Calculated properties

## (SiO2)0.969(Y2O3)0.031 glass
HSE06 results
remark: a learned potential made the glass
calculated band gap including tail states: 6.270 eV

## Hf18.18Si18.18N18.18O45.45 glass (at.%)
HSE06 results
remark: a learned potential made the glass
calculated band gap including tail states: 4.39 eV

## Al0.58Si0.42O1.1N0.407 glass
HSE06 results
remark: a learned potential made the glass
calculated band gap including tail states: 4.368 eV

## Si0.49La0.42Ti0.09O0.971N0.546 glass
HSE06 results
remark: a learned potential made the glass
calculated band gap including tail states: 3.624 eV

## Si0.69Ta0.31O1.336N0.546 glass
HSE06 results
remark: a learned potential made the glass
calculated band gap including tail states: 3.518 eV

## amorphous Si45Ta38Al17 oxynitride with 38% N
HSE06 results
remark: a learned potential made the glass
calculated band gap including tail states: 3.511 eV

## amorphous Al36Si36Ta28 oxide
r²SCAN results
remark: a learned potential made the glass
calculated band gap including tail states: 3.950 eV

## (Al2O3)0.258(MgO)0.465(SiO2)0.277 glass
r²SCAN results
remark: a learned potential made the glass
calculated band gap including tail states: 4.083 eV

## Si0.95Ti0.05O1.217N0.522 glass
HSE06 results
remark: a learned potential made the glass
calculated band gap including tail states: 3.361 eV

## (SiO2)0.824(Al2O3)0.118(Ta2O5)0.059 glass
HSE06 results
remark: a learned potential made the glass
calculated band gap including tail states: 5.195 eV

## (SiO2)0.87(Y2O3)0.102(La2O3)0.028 glass
HSE06 results
remark: a learned potential made the glass
calculated band gap including tail states: 5.883 eV

## amorphous Si71Sr19Ta10 oxynitride with 33% N
r²SCAN results
remark: a learned potential made the glass
calculated band gap including tail states: 2.849 eV

## Sc40O60 glass (at.%)
HSE06 results
remark: a learned potential made the glass
calculated band gap including tail states: 5.48 eV

## amorphous Si77La23 oxynitride with 23% N
HSE06 results
remark: a learned potential made the glass
calculated band gap including tail states: 4.339 eV

## amorphous Si86Ta9Sc5 oxynitride with 20% N
HSE06 results
remark: a learned potential made the glass
calculated band gap including tail states: 4.101 eV

## La0.52Si0.48O1.02N0.48 glass
HSE06 results
remark: a learned potential made the glass
calculated band gap including tail states: 4.082 eV

## Si0.57Al0.43O1.027N0.506 glass
r²SCAN results
remark: a learned potential made the glass
calculated band gap including tail states: 3.375 eV

## (SiO2)0.675(Y2O3)0.227(MgO)0.098 glass
HSE06 results
remark: a learned potential made the glass
calculated band gap including tail states: 5.672 eV

## La20Al20O60 glass (at.%)
HSE06 results
remark: a learned potential made the glass
calculated band gap including tail states: 5.27 eV

## (SiO2)0.895(Sc2O3)0.105 glass
HSE06 results
remark: a learned potential made the glass
calculated band gap including tail states: 5.778 eV

## amorphous Si73Y27 oxynitride with 25% N
HSE06 results
remark: a learned potential made the glass
calculated band gap including tail states: 4.553 eV

## amorphous Mg57Si43 oxide
HSE06 results
remark: a learned potential made the glass
calculated band gap including tail states: 5.367 eV

## amorphous Si54Al46 oxide
HSE06 results
remark: a learned potential made the glass
calculated band gap including tail states: 5.584 eV

## (SiO2)0.856(MgO)0.113(La2O3)0.031 glass
HSE06 results
remark: a learned potential made the glass
calculated band gap including tail states: 5.804 eV

## amorphous Si39La36Sc25 oxynitride with 30% N
r²SCAN results
remark: a learned potential made the glass
calculated band gap including tail states: 3.127 eV

## amorphous Al51Si44La5 oxynitride with 15% N
r²SCAN results
remark: a learned potential made the glass
calculated band gap including tail states: 3.428 eV

## amorphous La51Si49 oxide
HSE06 results
remark: a learned potential made the glass
calculated band gap including tail states: 5.712 eV

## Si0.51La0.49O1.528N0.151 glass
HSE06 results
remark: a learned potential made the glass
calculated band gap including tail states: 5.087 eV

## amorphous Si82Sc18 oxide
HSE06 results
remark: a learned potential made the glass
calculated band gap including tail states: 5.779 eV

## (SiO2)0.844(Ta2O5)0.156 glass
HSE06 results
remark: a learned potential made the glass
calculated band gap including tail states: 5.049 eV

## amorphous Si43Al34Sc16Ti7 oxynitride with 16% N
HSE06 results
remark: a learned potential made the glass
calculated band gap including tail states: 4.057 eV

## (SiO2)0.895(Y2O3)0.105 glass
HSE06 results
remark: a learned potential made the glass
calculated band gap including tail states: 5.919 eV